Q: What does GFN1-xTB (tight binding) give for Si2CGe [Cm] (ε_biax = -1.2% in the (010) plane)?
A: The density of states N(E) averaged over approximately E_F ± 0.4 eV is 0.125 states/eV per atom.

Task: estimate the PBEsol result for Al8NAs4Sb3 [P3m1].
Answer: density of states N(E) averaged over approximately E_F ± 0.4 eV 0.087 states/eV per atom